Computed values

Q: What does LDA give for HRhS2 in Pmn2_1 (remark: doubtful)?
A: The average electron effective mass is 0.29 m₀.

Q: What does PBEsol give for Ti2NbCo6Ni3 in R3m (+0.5% isotropic strain within the (11-20) plane)?
A: The cell volume per atom is 11.4 Å³/atom.

Task: estimate the LDA result for In2PbF4 in I4/mmm.
Answer: elastic modulus C12 39.64 GPa, elastic modulus C13 26.49 GPa, elastic modulus C33 45.98 GPa, elastic modulus C44 20.70 GPa and isotropic Poisson ratio (VRH) 0.303

Task: estimate the PBEsol result for W3Si2 in P4/mbm (+1% isotropic strain within the (001) plane).
Answer: D(E) averaged from about 0.2 eV below to about 0.2 eV above EF 0.515 states/eV per atom, energy relative to the unstrained structure 2.652 meV/atom and mean in-plane stress σ∥ (positive = tensile) 2.825 GPa

Task: estimate the r2SCAN result for BaYFe4P4 in P4/mmm (at 3 GPa).
Answer: bulk modulus B0 132 GPa

Q: What does HSE12s give for GdYIn2Al4 in P4/mmm?
A: The cell volume per atom is 21.1 Å³/atom.

Q: What does r2SCAN give for Ca2SnGeO6 in I4/m (constrained to the Ca2TiGeO6 lattice)?
A: The theoretical direct band gap is 3.568 eV.

Q: What does r2SCAN give for AgAl2AsSe2 in I-4m2?
A: The theoretical direct band gap is 1.413 eV.

Task: estimate the TM result for TiAg5 in P4/mmm.
Answer: D(E) averaged from about 0.2 eV below to about 0.2 eV above EF 0.558 states/eV per atom, degree of spin polarisation around EF 5.22 % and highest spin moment of any atom 0.793 μB

Task: estimate the HISS result for UZn2P2O10 in C2/m.
Answer: cell volume per atom 12.9 Å³/atom

Task: estimate the r2SCAN+D3(BJ) result for Cu2VSeO3 in Cm.
Answer: magnetic moment per atom 0.14 μ_B/atom

Task: estimate the PET-OMat-S (machine-learned potential) result for LaAgGe2Al in I-4m2.
Answer: minimum optical phonon frequency ω_min at the Γ point (imaginary modes negative) 53.93 cm-1

Q: What does MS2 give for Ba2HfGeO6 in P4/mmm?
A: The theoretical direct band gap is 2.073 eV.

Q: What does MACE-MPA-0 (machine-learned potential) give for Zr3NbMg2C2 in P-6m2?
A: The ω_max(Γ) of the simulation cell is 492.4 cm-1 and the E_rel (reference: P3m1 ordering, 17% unlike pairs) is -0.633 meV/atom.

Q: What does r2SCAN give for Ca2Pd3AgGa4 in P-4m2 (+0.5% isotropic strain within the (001) plane)?
A: The cell length a is 4.212 angstrom, the c is 10.83 angstrom, the calculated density is 6.795 g/cm3, the average distance from each atom to its closest neighbor is 2.665 angstrom, the shortest Ga–neighbor distance in the first coordination shell is 2.492 angstrom and the maximum distance from Ga to its first-shell neighbors is 2.574 angstrom.

Task: estimate the r2SCAN-L result for C10H5Cl2NO2 in P-1 (at p = 1 GPa) (remark: doubtful).
Answer: reciprocal of the direction-averaged inverse hole effective mass 5.056 m₀